one Al atom on free-standing monolayer 1H-MoSe2 with two neighbouring empty Se columns, where it lands by r2SCAN+rVV10 -> Bader charge of Al 1.53 e, Hirshfeld moment of Al 0.08 μB, net spin moment 1 μB, shortest Al-Se distance 2.41 Å, shortest Al-Mo distance 2.50 Å
a-InZnO (In:Zn = 1:1), O atom (bonded to 3 In and 1 Zn; 3.71 Å from the defect) at an O vacancy (charge 0; the missing O was bonded to 4 In; nearest metals In at 1.7 Å, In at 2.2 Å, In at 2.3 Å, In at 2.6 Å and Zn at 3.1 Å) by DFT-r2SCAN (remark: such values missed their lab check; a learned potential made the glass; includes a lasting rearrangement of the glass) -> quadrupole coupling C_Q of ¹⁷O -1.74 MHz, field-gradient asymmetry η 0.82